| Crystal | Space group | System | Theory | Remark | Result |
|---|---|---|---|---|---|
| zircon-type hafnium silicate | - | defect pair of an O vacancy defect and a substitutional F impurity at the O site (VO–FO), Q = -2, S = 1/2, point group ~Cs | DD-PBE0 on HSE06 geometries | - | N↑ − N↓ summed over all F atoms 0.00 electrons; N↑ − N↓ summed over all Hf atoms 0.49 electrons; N↑ − N↓ summed over all O atoms 0.28 electrons; N↑ − N↓ summed over all Si atoms 0.24 electrons |
| amorphous GaZnO_x (Ga/Zn = 2/1) | - | O atom (bonded to 2 Ga and 1 Zn; 2.90 Å from the defect) at interstitial H (charge +1; as a hydroxyl; nearest metals Ga at 2.4 Å, Ga at 2.5 Å, Zn at 2.5 Å, Ga at 2.6 Å and Ga at 3.4 Å) | HSE06 on r2SCAN geometries | such values missed their lab check; a learned potential made the glass; includes a lasting rearrangement of the glass | ¹⁷O quadrupole coupling constant (C_Q) 6.54 MHz |
| tetragonal (P42/nmc) Hf0.5Zr0.5O2 with Sr on 3.12% of the cation sites, compensating vacancies on 1.56% of the O sites and uncompensated vacancies on 3.12% of the O sites | - | stress-free, one quasi-random Zr16Hf15SrO61 cell | r2SCAN+rVV10 | the tetragonal cell is distorted, and is tetragonal only on average | cell volume divided by the number of cation sites 33.38 Å³ |
| 2H-stacked MoS2 (P63/mmc) in which chlorine substitutes for 1.56% of the sulfur atoms (impurity density 5.8×10²⁰ cm⁻³) | - | bulk, supercell with neutral dopants, fixed undoped r2SCAN+rVV10 lattice, Wyckoff site symmetry m, spin-orbit coupling omitted | r2SCAN on r2SCAN+rVV10 geometries | not checked against measurements; another form is close in energy, and other methods may prefer it | M_tot per dopant 1 Bohr magnetons; local magnetic moment of Cl 0.07 Bohr magnetons; moment carried by the atoms neighbouring chlorine 0.83 Bohr magnetons |
| unsupported 6-cation-layer Hf0.5Zr0.5O2 (101) slab cleaved from the tetragonal P42/nmc phase | - | indexed on a 3.6 × 3.6 × 5.2 Å cell, Hf and Zr in alternate planes, with 2 H2O taken up on each face, doped with 2 Gd for Hf and 1 O vacancy per 45 Å² cell, dopants in the outermost cation layer at the face with the higher vacuum level before doping | r2SCAN on r2SCAN+rVV10 geometries | not checked against measurements; sensitive to the arrangement of H | doping-induced change in the vacuum-level step (face with the higher undoped vacuum level minus face with the lower) -1.66 eV |
| HfC | Fm-3m | Pt on C's site | RPBE on r2SCAN geometries | not checked against measurements | solution energy of Pt relative to bulk Pt and diamond 3.76 eV |
| the gas-phase abstraction Al(CH3)3 + F → Al(CH2)(CH3)2 + HF | - | - | PW6B95-D3(BJ)//ωB97X-D3(BJ) | - | molar reaction enthalpy ΔrH at T = 298 K -149.4 kJ/mol |
| ferroelectric orthorhombic hafnium oxide | - | defect pair of a H interstitial defect and an O vacancy defect (H_i–v_O), charge -3, at a 3-fold site of O, C1 symmetry, atom: the defect's H, with 3 Hf and 2 O as neighbours | r²SCAN | the structure may be metastable in r2SCAN | on-site force constant along the stiffest axis (all other atoms fixed) 12.8 eV/Å²; on-site force constant along the intermediate principal axis (all other atoms fixed) 5.11 eV/Å²; on-site force constant along the softest direction (all other atoms fixed) 2.47 eV/Å²; harmonic zero-point energy difference (H minus D) 69 meV |
| amorphous InGaZnO4 surface with 6.9 OH groups per nm² | - | band of the O-H stretch of hydrogen-bonded OH bonded to Ga and In (one mode per cell) at the reacting site before the step O-AlCl2* + H2O → O-AlCl(OH)* + HCl (earlier: AlCl3 monomer binds at O-H and loses Cl as HCl), cell covering 1.2 square nanometres | rev-vdW-DF2 | one small patch, and a learned potential made the glass | average bond length for the stretching mode 0.997 Å |
| second transition state in the aqueous cleavage of the Si-O bond of Si-OH at a corner of the cube Si8O12, whose other corners bear H (a cluster model of SiO2) by water | - | 3 further explicit waters, in pure water, associative path; at this point: 2 H transfers | B3LYP-D4/C-PCM | - | internuclear distance of the scissile Si–O bond to the leaving group 1.694 Å; modulus of the imaginary frequency ωi 667 cm^-1 |
| (2×2)-O/Ru(0001), 0.25 ML in hcp hollow sites | - | band of the symmetric Ru-O stretch of O bonded to Hf and two Ru (one mode per cell) at the reacting site after the step HfCl4 → HfCl3* + Cl*, cell covering 1.0 square nanometres | PBEsol | such values missed their lab check in r2SCAN+rVV10; the product may have lower forms | wave number (harmonic) 393 cm^-1 |
| *Co(CH2CHCH2) → *Co(CH2CHCH) + *H on the Co/Si-terminated CoSi2(110) facet | - | - | rev-vdW-DF2 | this method missed its lab check; the surface itself rearranges | energy barrier for the surface reaction from the adsorbed initial state 0.71 eV |
| reaction of adsorbed hfac with adsorbed CH3OH to give adsorbed Hhfac and adsorbed CH3O on Ir(211) | - | Hhfac: hexafluoroacetylacetone (enol), hfac: hexafluoroacetylacetonate | RPBE//rev-vdW-DF2 | - | activation energy relative to the separately adsorbed reactants 0.76 eV |
| single H atom on Al3Sc(111) terminated by both Al and Sc, bearing 3.0 C5H5 per nm² | - | 2.03 nm² of surface per periodic cell | RPBE//rev-vdW-DF2 | the same calculation in rev-vdW-DF2 missed its lab check on clean surfaces; the surface itself rearranges; may include a further rebuilding of the surface | formation energy with H2(g) as the reference state -0.21 eV |
| amorphous GaZnO_x (Ga/Zn = 5/1) | - | Zn atom (neighbours O at 1.89, 1.96, 2.00 and 2.08 Å; nearest metal Ga at 2.83 Å), defect-free quenched configuration #8 | r2SCAN ΔSCF | not checked against measurements; a learned potential made the glass | EB(Zn 2p) − ⟨EB(Zn 2p, defect-free film)⟩ 0.34 eV |
| hydroxylated monoclinic-phase ZrO2(-111) slab with 2.3 on-top OH, 2.3 bridging OH and 2.3 H2O per nm² | - | reaction O-H* + ZnEt2 → O-ZnEt* + C2H6 (first ligand exchange), cell cross-section 1.33 nm² parallel to the surface | rev-vdW-DF2//r2SCAN+rVV10 | r2SCAN+rVV10 missed its lab check on barriers; other bonds change too | activation energy from the adsorbed state 0.48 eV; transition state energy with respect to the isolated reactants -0.08 eV; barrier for the back reaction of the adsorbed products 1.20 eV; overall energy barrier including desorption (largest rise from any state to a later one) 0.48 eV |